At the r2SCAN+rVV10 level, C11H10MoNO4Pt [P-1] shows a computed least direct gap with spin-orbit coupling of 1.88 eV.

According to r2SCAN+rVV10, ThTa6Cl18 [R-3] has a computed least direct gap with spin-orbit coupling of 1.37 eV.

According to r2SCAN+rVV10, Al2GeTe [I-42d] has a computed least direct gap with spin-orbit coupling of 1.15 eV.

At the r2SCAN+rVV10 level, TeOF2 [Pnna] shows a computed least direct gap with spin-orbit coupling of 3.47 eV.

At the r2SCAN+rVV10 level, CaCuScTe3 [Pnma] shows a computed least direct gap with spin-orbit coupling of 0.25 eV.

At the r2SCAN+rVV10 level, MgAl2Te4 [I-42m] shows a computed least direct gap with spin-orbit coupling of 1.73 eV.

At the r2SCAN+rVV10 level, Rb2CaSn2Se4 [C2/m] shows a computed least direct gap with spin-orbit coupling of 1.01 eV.

According to r2SCAN meta-GGA, SnAs2O7 [P21/c] has a computed least direct gap with spin-orbit coupling of 3.59 eV.